Simulation summary

porous organosilicate glass (SiCOH) with two methyl groups to three Si (modelled as Si27C18O45H54), reaction Si-CH3 + H2S → Si-SH + CH4 of one molecule with one Si-CH3 bond, at one 1.84 Å bond picked for a low transition state, with the attacked Si bonded to 3 O and 1 C, and the leaving C to 3 H and 1 Si at angles of 111°, 111° and 112° to the bond; r2SCAN+rVV10 (remark: this method missed its lab check on reaction energies; the glass is a bond-switching model); Gibbs energy of reaction ΔrG (25 °C, by-product as a free gas, all partial pressures 1 bar) -0.53 eV; Gibbs energy of reaction ΔrG (400 °C, by-product as a free gas, all partial pressures 1 bar) -0.46 eV; Gibbs energy of reaction ΔrG (900 °C, by-product as a free gas, all partial pressures 1 bar) -0.36 eV
phosphosilicate glass (PSG) with P:Si = 1:8 (Si32P4O74 model), reaction P=O + H2 → P(H)-OH of one molecule with one P=O bond, at an individual P=O group chosen for a low-lying transition state, bond distance 1.45 Å, target P bearing 4 O, the group's O linked to 1 P; r2SCAN+rVV10 (remark: this method missed its lab check on reaction energies; the glass is a bond-switching model); ΔG_rxn (25 °C, each gas at 1 bar) 1.15 eV; ΔG_rxn (400 °C, each gas at 1 bar) 1.66 eV; ΔG_rxn (900 °C, each gas at 1 bar) 2.35 eV